At the r2SCAN+U+rVV10 and HSE06 level, NH4FePO4·H2O [Pc] shows a highest polar longitudinal frequency of 3568 cm-1.

According to r2SCAN+U and HSE06, Ag2Co3F8 [C2/m] has a highest polar longitudinal frequency of 480 cm-1.

According to r2SCAN and r2SCAN+rVV10, Sr2MgAsP [Cmc21] has a highest polar longitudinal frequency of 358 cm-1.

At the DFT-r2SCAN level, Ba(OCN)I [Pnma] shows a highest polar longitudinal frequency of 2288 cm-1.

At the DFT-r2SCAN level, Ba4MgSi2N6 [Fddd] shows a highest polar longitudinal frequency of 885 cm-1.

At the DFT-r2SCAN level, Li2SrSiO4 [P3121] shows a highest polar longitudinal frequency of 977 cm-1.

At the r2SCAN and r2SCAN+rVV10 level, Ag3NbSe4 [P-43m] shows a highest polar longitudinal frequency of 286 cm-1.

According to DFT-r2SCAN, Pr2O2Te [I4/mmm] has a highest polar longitudinal frequency of 532 cm-1.

According to r2SCAN and r2SCAN+rVV10, BaGaAlSe4 [P4/nbm] has a highest polar longitudinal frequency of 411 cm-1.

According to DFT-PBEsol, fergusonite GdNbO4 has a highest polar longitudinal frequency of 818 cm-1.

According to DFT-r2SCAN, Pb2(SO4)F2 [C2/c] has a highest polar longitudinal frequency of 1179 cm-1.

According to DFT-r2SCAN, ZnCN2 [I-42d] has a highest polar longitudinal frequency of 2233 cm-1.